Computed values

Q: What does SOGGA give for the (010) surface plane of TaPt2Se3Te3 (No. 8) (5.8 Å film)?
A: The density of states within about 0.2 eV of the Fermi energy is 0.516 states/eV per atom.

Task: estimate the HSEsol result for a neutral Al vacancy (VAl) (site 2 of 3) in In3Al3N4P2 (No. 1) (24-atom cell).
Answer: calculated widest DOS gap near the Fermi level E_F 0.577 eV, calculated E_LUMO − E_HOMO 0.577 eV, net magnetic moment of the simulation cell (spin only) 1 Bohr magnetons and maximum site-projected spin moment 0.169 Bohr magnetons

Q: What does revM11 give for Zr substituting for Ta in VTaO4 (I41md) (1 in 6) (remark: doubtful: the run may have ended in a false, metastable or unconverged electronic or spin state)?
A: The calculated widest DOS gap near the Fermi level E_F is 1.004 eV and the calculated E_LUMO − E_HOMO is 0.000 eV.

Q: What does DFT-LDA give for an isolated sheet of aluminum monoselenide (No. 186) (1 layer)?
A: The calculated E_gap is 1.98 eV.